r2SCAN predicts that TiFe<sub>2</sub>Ni<sub>9</sub> in P4/mmm, No. 123 has a permittivity at 633 nm (ε1) of -10 and a permittivity at 633 nm (ε2) of 37.
r2SCAN predicts that NbSn3 in Imm2 has a permittivity at 633 nm (ε1) of 14 and a permittivity at 633 nm (ε2) of 30.
r2SCAN gives Zr2PN in P63/mmc a permittivity at 633 nm (ε1) of 0.13 and a permittivity at 633 nm (ε2) of 19.
r2SCAN predicts that LaRhIrGe2 in #119 has a permittivity at 633 nm (ε1) of 4.6 and a permittivity at 633 nm (ε2) of 16.
r2SCAN gives CsCl-type iron rhodium a permittivity at 633 nm (ε1) of 4.8 and a permittivity at 633 nm (ε2) of 27.
r2SCAN predicts that Mg<sub>6</sub>Cu<sub>2</sub>In in Immm, No. 71 has a permittivity at 633 nm (ε1) of -29 and a permittivity at 633 nm (ε2) of 17.
r2SCAN predicts that Ag<sub>5</sub>Zn<sub>4</sub> in I4/mmm, No. 139 has a permittivity at 633 nm (ε1) of -16 and a permittivity at 633 nm (ε2) of 7.5.
r2SCAN gives Hf2V3Ge in P63/mmc a permittivity at 633 nm (ε1) of 0.86 and a permittivity at 633 nm (ε2) of 22.
r2SCAN predicts that ZrFe<sub>4</sub>Rh in F-43m, No. 216 has a permittivity at 633 nm (ε1) of -7.0 and a permittivity at 633 nm (ε2) of 29.
r2SCAN predicts that LaPdGeSi<sub>2</sub> in I4mm, No. 107 has a permittivity at 633 nm (ε1) of 2.2 and a permittivity at 633 nm (ε2) of 26.
r2SCAN predicts that Sc<sub>2</sub>RuGe<sub>2</sub> in P4/mbm, No. 127 has a permittivity at 633 nm (ε1) of 9.6 and a permittivity at 633 nm (ε2) of 18.
r2SCAN predicts that CaPt<sub>5</sub>P<sub>2</sub> in Immm, No. 71 has a permittivity at 633 nm (ε1) of 2.0 and a permittivity at 633 nm (ε2) of 17.
r2SCAN predicts that AgAu<sub>8</sub>Ge<sub>2</sub> in C2/m, No. 12 has a permittivity at 633 nm (ε1) of -16 and a permittivity at 633 nm (ε2) of 16.
r2SCAN gives ScRh<sub>2</sub>Sb in P4/mmm, No. 123 a permittivity at 633 nm (ε1) of 9.8 and a permittivity at 633 nm (ε2) of 19.
r2SCAN predicts that Mn<sub>6</sub>C<sub>2</sub>N in P-31m, No. 162 has a permittivity at 633 nm (ε1) of 1.3 and a permittivity at 633 nm (ε2) of 22.
r2SCAN predicts that BaIn<sub>3</sub>Al in I4mm, No. 107 has a permittivity at 633 nm (ε1) of 0.56 and a permittivity at 633 nm (ε2) of 28.